Simulation summary

- monoclinic MnCuTeO<sub>6</sub> (Pc): r2SCAN+U (remark: Some of its fitted couplings may be false, so none of these values can be relied on) mean combined spin moment of each Cu atom and the polarization it induces 1 μB, mean combined spin moment of each Mn atom and the polarization it induces 3 μB
- tetragonal RuMg<sub>2</sub>La<sub>4</sub>Sr<sub>2</sub>O<sub>12</sub> (I4/mmm): DFT-r2SCAN mean combined spin moment of each Ru atom and the polarization it induces 1.98 μB
- MgMnVF6 (P42nm): r2SCAN+U mean combined spin moment of each Mn atom and the polarization it induces 5 μB, mean combined spin moment of each V atom and the polarization it induces 3 μB
- Co2TeO3 (C2/c): DFT-r2SCAN mean combined spin moment of each Co atom and the polarization it induces 2.87 μB